crystal & symmetry & case & theory & theoretical energy gap [eV] \\
\hline
SeTeTi & - & 2D form, in the unit cell of MoSeTe & HSE06 hybrid DFT & 0.00 \\
Li$_2$NbO$_6$Ta & R$\bar{3}$, No. 148 & under biaxial strain of -2.4% in the (0001) plane & DFT (PBEsol) & 2.87 \\